HSE06 gives hexagonal ScInCu₂O₄ (No. 187) (superlattice with 2/2 periodicity) a calculated energy gap of 1.92 eV.
rev-vdW-DF2 gives scheelite-type YVO4 (I41/a) (-3% biaxial strain in the (100) plane) a calculated energy gap of 2.55 eV. Experiment gives unstrained YVO4 (I41/amd) an optical gap of 4.0 eV (approximate absorption edge).
r2SCAN0 predicts that SiGe9 (I-4m2) (+1.6% uniaxial strain along [110], other dimensions held) has a calculated energy gap of 1.55 eV.
HSE06@PBE gives B3N2P (I-4m2) (+1.5% uniaxial strain along [100]) a calculated energy gap of 2.23 eV.
PBEsol predicts that orthorhombic BeZn₂O₃ (No. 44) has a calculated energy gap of 1.74 eV.
HSE06 predicts that tetragonal Rb₂NaInF₆ (No. 87) has a calculated energy gap of 7.69 eV.
WC predicts that tetragonal BaPb₂SrO₄ (No. 123) has a calculated energy gap of 0.30 eV.
HSE06 predicts that orthorhombic TaSi₇C₂Ge₆ (No. 44) has a calculated energy gap of 0.00 eV.
PBEsol predicts that tetragonal AgScTe₂ (No. 115) has a calculated energy gap of 1.26 eV.
HSE06 gives Fe3PtB2 (Fmm2) a calculated energy gap of 0.00 eV.
TASK predicts that tetragonal AuGaSiSe₄ (No. 82) has a calculated energy gap of 2.07 eV.
HSE06 gives RuCu2 (Cmcm) a calculated energy gap of 0.00 eV.
HSE06 gives tetragonal Ti₄Ru₃In (No. 123) a calculated energy gap of 0.00 eV.
B3LYP gives monoclinic Ca₂Sn₃O₈ (No. 12) a calculated energy gap of 4.43 eV.
GFN1-xTB (tight binding) predicts that tetragonal B₅N₂P₂As (No. 119) has a calculated energy gap of 2.19 eV.
r2SCAN gives rhombohedral GaAl₃Sb₃As (No. 160) a calculated energy gap of 0.61 eV.
PBEsol+DMFT gives tetragonal VMoTaO₆ (No. 102) (remark: not the ground state) a calculated energy gap of 0.00 eV.
SOGGA predicts that trigonal Hg₂Be₄S₃Se₃ (No. 156) has a calculated energy gap of 1.01 eV.
HSE06 gives rhombohedral Cd₂Zn₂Se₃Te (No. 160) a calculated energy gap of 1.33 eV.
HSE06 gives tetragonal Mo₂IrRh (No. 123) (under biaxial strain of +0.8% in the (001) plane) a calculated energy gap of 0.00 eV.
r2SCANh predicts that Zn3SSeTe (Cm) (+3.38% shear strain between [001] and [010]) has a calculated energy gap of 2.18 eV.
rVV10 gives monoclinic Sr₂BrClI₂ (No. 8) a calculated energy gap of 3.67 eV.
HSE03+SOC gives rhombohedral Ba₂IrCu (No. 160) (0.5 GPa) a calculated energy gap of 0.00 eV.
rVV10 predicts that hexagonal HfTe₂ (No. 186) (+2% equibiaxial strain in (0001), other strain components zero) has a calculated energy gap of 0.00 eV.